DFT results

[r2SCAN+SOC] Sr7W4O19 (No. 12), conduction electrons: Seebeck coefficient α for a doping density of 1e+18/cm³ at 900 K = -738 μV K⁻¹, Seebeck coefficient α for a doping density of 1e+19/cm³ at 900 K = -540 μV K⁻¹, Seebeck coefficient α for a doping density of 1e+20/cm³ at 900 K = -341 μV K⁻¹, Seebeck coefficient α for a doping density of 1e+21/cm³ at 900 K = -139 μV K⁻¹